DFT results

Interstitial Cl in Ni2Al3 (P-3m1) (most stable site, Cl taken from HCl with release of H2) was studied in RPBE on rescaled r²SCAN geometries (remark: not checked against measurements; the lowest interstitial has a host atom off its site, which may take a high barrier to reach; in the undisturbed crystal it would dissolve less, bind to vacancies much more strongly and perhaps move faster), where its heat of solution without zero-point correction equals 2.94 eV and its solution energy with zero-point vibrational energy (ZPVE) evaluated at the r2SCAN level equals 2.93 eV.
an extra Ag atom in amorphous SiO2 of ordinary density, built by bond switching (charge +2, Fermi level at mid-gap, mean over cells' lowest sites) was studied in r2SCAN (remark: not checked against measurements; the glass is a bond-switching model), where its E_sol (ref. bulk Ag) equals 5.75 eV and its solution energy relative to an isolated Ag atom equals 2.88 eV.
Within RPBE on rescaled r²SCAN geometries, P bound to the Si vacancy in orthorhombic dinickel silicide (No. 62) (P next to 9 Ni, including the vacancy's formation, P taken from PH3 with release of H2, removed Si referred to the pure element) (remark: not checked against measurements) is found to have a heat of solution without zero-point correction of 0.58 eV and a solution energy with zero-point vibrational energy (ZPVE) evaluated at the r2SCAN level of 0.41 eV.
Within HSE06 on r²SCAN geometries, an extra Ni atom in amorphous sp²-bonded BN (charge 0, mean over cells' lowest sites) (remark: not checked against measurements; the glass is a bond-switching model; the glass settled further in some cells) is found to have a solution energy relative to an isolated Ni atom of -2.55 eV.
C at a vacancy trap site in hexagonal zirconium (No. 194) (C next to 6 Zr, including the vacancy's formation, C taken from diamond) was studied in r2SCAN (remark: not checked against measurements; a site further from the vacancy may bind it more), where its heat of solution without zero-point correction equals 0.38 eV.
Zn at an interstitial site in hexagonal niobium disilicide (No. 180) was studied in r2SCAN (remark: not checked against measurements), where its dissolution energy of Zn, referenced to bulk Zn equals 3.24 eV.
interstitial Ru in amorphous As2Se3 (charge +1, Fermi level at mid-gap, mean over cells' lowest sites) was studied in PBEsol on r²SCAN geometries (remark: not checked against measurements; a learned potential made the glass; the guest binds to a flaw of the glass in some cells), where its E_sol (ref. bulk Ru) equals 0.08 eV and its solution energy relative to an isolated Ru atom equals -7.69 eV.
Within optB86b-vdW on r²SCAN geometries, a Ni-for-Al substitution in cubic AlOs (No. 221) (remark: not checked against measurements) is found to have a solution energy of Ni relative to bulk Ni and bulk Al of 1.39 eV.
One He atom in x = 1.75 composition of a-SiOₓ modeled by Si40O70 (at one cell's lowest site, centred 3.09 Å from the nearest atom of the undisturbed glass, closest contact He to O 3.10 Å) was studied in r²SCAN+rVV10 (remark: not checked against measurements; the glass is a bond-switching model), where its solution energy (relative to the free gas, negative if bound) equals -0.04 eV and its change in zero-point energy on dissolution equals 0.01 eV.
Interstitial Fe in NbB2 (P6/mmm) was studied in optB86b-vdW on r²SCAN geometries (remark: not checked against measurements; it pushes an atom of B off its site), where its dissolution energy of Fe, referenced to bulk Fe equals 4.81 eV.
Within optB86b-vdW on r²SCAN geometries, a Ga-for-C substitution in cubic hafnium(IV) carbide (No. 225) (rich limits set by the pure elements or spontaneous vacancies, ignoring other compounds) (remark: not checked against measurements) is found to have a dissolution energy of Ga from bulk Ga (Hf-rich) of 2.43 eV and a dissolution energy of Ga from bulk Ga (C-rich) of 3.84 eV.
One CH4 molecule in amorphous As2Se3 (at one cell's lowest site, centred 2.72 Å from the nearest atom of the undisturbed glass, closest contact H to Se 3.02 Å) was studied in r²SCAN+rVV10 (remark: not checked against measurements; a learned potential made the glass), where its solution energy (relative to the free gas, negative if bound) equals -0.26 eV and its change in zero-point energy on dissolution equals 0.03 eV.
Within optB86b-vdW on r²SCAN geometries, an Ir-for-Nb substitution in cubic columbium carbide (No. 225) (remark: not checked against measurements) is found to have a solution energy of Ir relative to bulk Ir and bulk Nb of 4.12 eV.
Within PBEsol on r²SCAN geometries, a Sn-for-Hf substitution in cubic hafnium(III) nitride (No. 225) (remark: not checked against measurements) is found to have a solution energy of Sn relative to bulk Sn and bulk Hf of 6.47 eV.
A Nb-for-Cu substitution in tetragonal copper dialuminide (No. 140) (rich limits set by the pure elements or spontaneous vacancies, ignoring other compounds) was studied in RPBE on r²SCAN geometries (remark: not checked against measurements), where its dissolution energy of Nb from bulk Nb (Cu-rich) equals 1.57 eV and its dissolution energy of Nb from bulk Nb (Al-rich) equals 1.11 eV.
Within PBEsol on r²SCAN geometries, a Ca-for-Si substitution in hexagonal pentatitanium trisilicide (No. 193) (remark: not checked against measurements) is found to have a solution energy of Ca relative to bulk Ca and bulk Si of 6.06 eV.